Simulation summary

When Zn3Hg2Te3Se2 (No. 8) is calculated with DFT-PBE, the lattice constant a is 7.574 Å, the lattice constant b is 4.389 Å, the lattice constant c is 18.21 Å, the density is 6.303 g/cm³, the mean distance to the nearest neighbour is 2.635 Å and the mean distance from Te to its 4 nearest neighbours is 2.729 Å.

When a sheet of alpha-SnO (P4/nmm) (4 layers) is calculated with PBE+D3(BJ), the ionization energy is 4.20 eV. In experiments on SnO (P4/nmm), the ionisation energy is 4.65 eV (film, p-type, measured in air, photoelectron spectroscopy in air).